Calculated properties

polar o-phase (Pca21) HfO2 (001) film with 6 layers of metal ions and vacuum on both sides, polar axis c, 1×2 cell, with 2 × (OH⁻ added on the positive face and H⁺ added on the negative face), doped with 1 Ta for Hf and 1 N for O per 52 Å² cell, dopants in the outermost cation layer at the polarization's positive face / r²SCAN on r²SCAN+rVV10 geometries (remark: the same calculation in r2SCAN+rVV10 missed its lab check; includes a lasting rearrangement of the host) / segregation energy from the film's middle (negative if favorable) -1.27 eV per Ta